Crystal & Space group & Functional & Remark & Conduction-band effective mass [m_0] \\
\hline
MgCdHg2S4 & Cm & LDA & - & 0.05 \\
Cu3VSe3Te & R3m & PBEsol & - & 1.43 \\
AlGa$_{2}$N$_{4}$Sc & P2/m & HSE06 & - & 0.29 \\
BeZnS2 & Pmc21 & PBEsol+U & doubtful & 0.38 \\